Calculated properties

Calculations on KSbSe2 (space group C2/c) with r2SCAN+rVV10 yield a CBM effective mass of 0.50 m0.